DFT results

compound, symmetry, method, density of states within about 0.2 eV of the Fermi level [states/eV per atom]
orthorhombic Ga3AlAs3N, "Pmm2, no. 25", r2SCAN+rVV10, 0.023